First-principles data

At the r2SCAN on HSE06 geometries level, the Sn_In-Vac_Ga complex in InGaZnO₄ [P2/m] (Ga and Zn ordered in rows, charge -1, spin 1/2, on the In site with 6 O at a mean 2.19 Å, about C1 symmetry, nucleus: Zn with 4 O at 1.94 to 2.00 Å, 1.97 Å from the atom with the most spin) shows a spin density integrated over the atom's Voronoi cell of 0.016 electrons.